Simulation summary

formula	space group	method	remark	density [g/cc]	expt.
ordered Zr0.5Ti0.5F3	R-3m	r²SCAN+U	-	2.98	-
Au4Cu5Ta	P4/mmm	DFT (r2SCAN)	elastically unstable	14.7	-
AuBa2Sn4Zn3	P-4m2	DFT (r2SCAN)	-	7.37	-
NOZr4	I41md	DFT (r2SCAN)	-	6.81	-
BeF12Li6Zr	I41/amd	DFT (r2SCAN)	-	3.12	density = 3.06 g/cm³ (single crystal, X-ray density)
AgAu4Sb3Sr2	P-4m2	r²SCAN+rVV10	-	9.79	-
OPdTi3	Pm-3m	DFT (r2SCAN)	-	6.49	-
MgCu2-type cerium dialuminide	-	DFT (r2SCAN)	-	5.05	density = 4.924 g/cm³ (X-ray density)
AgCu2F8In	I-4	DFT (r2SCAN)	-	5.55	-
Ag2Cr2S6Sn	C2/m	DFT (r2SCAN)	-	4.26	-
C8H10I2	C2/c	r²SCAN+rVV10	-	2.46	-
GePTe	Pnna	r²SCAN+rVV10	-	4.43	-
Mn2Rh3V	Pmmm	DFT (r2SCAN)	-	9.48	-
Ag7PdF12	R-3	DFT (r2SCAN)	-	6.07	-
OSn2Ti6	I4/mmm	DFT (r2SCAN)	elastically unstable	6.16	-
C10H10Br2CdN2	Pnnm	r²SCAN+rVV10	-	2.37	-
F4NiSn	C2/c	r²SCAN+U	-	4.45	-
AgAlMg2	Cmcm	DFT (r2SCAN)	elastically unstable	4.03	-
AgMnO8P2	C2/m	r²SCAN+U	elastically unstable	4.23	-
Bi2MgCrO6	P-1	r²SCAN+U	-	8.35	-
AgIrO8S2	C2/m	DFT (r2SCAN)	-	5.42	-
F2MnTe	R-3m	r²SCAN+U+rVV10	elastically unstable	4.46	-
CoSbV	F-43m	DFT (r2SCAN)	-	7.84	-
MgTi2In3	P4/mmm	DFT (r2SCAN)	-	6.42	-
MoO6Sr2Zn	I4/m	DFT (r2SCAN)	-	5.79	-
Bi2S3	C2/m	r²SCAN+rVV10	elastically unstable	6.33	Bi2S3 (bismuthinite, stibnite type, Pnma): density = 6.8081 g/cm³ (299 K, X-ray diffraction)
BaPd2Sb2	P4/nmm	DFT (r2SCAN)	-	8.03	-
CoRh5	P-3m1	DFT (r2SCAN)	-	11.9	-
InRu6Y12	Im-3	DFT (r2SCAN)	-	6.18	-
MnSiON	Pca21	DFT (r2SCAN)	-	4.19	-
Ca2Ga10Pt	I4/mmm	DFT (r2SCAN)	-	6.47	-
La2Ir2Ag	Immm	DFT (r2SCAN)	elastically unstable	11.2	-